DFT results

We ran transition-state theory on r2SCAN+rVV10 on the reaction MoO2Cl2 → MoO2Cl* + Cl* at a full inhibitor layer of trimethylamine (bound by NMe3 → C3H8N* + ½ H2; 3.3 per nm²) on clean Mo(110) surface (1.54 nm² surface unit cell, gas-phase pressure of 10 Pa) (remark: not checked against measurements; the product can fall back, so it assumes a further step that takes 1 s; with estimated vibrations) and found that its log10 of net reaction events per site per second at 250 °C, disregarding competing reactions is -5.2, its log10 of net reaction events per site per second at 400 °C, disregarding competing reactions is -4.0 and its log10 of net reaction events per site per second at 550 °C, disregarding competing reactions is -3.3.